First-principles data

Ca₂RhO₄ (calcium rhodium oxide) (No. 55) | r2SCAN | nearest neighbours (Rh–O): 1.99 Å | nearest neighbours (Ca–O): 2.29 Å